Simulation summary

ordered Sc0.75Al0.125In0.125N (space group P2/m)
functional: LDA (VWN)
remark: doubtful: it includes the strain energy of another functional's geometry
mixing enthalpy with respect to R-3m Sc3InN4 and R-3m Sc3AlN4: 17.51 meV atom⁻¹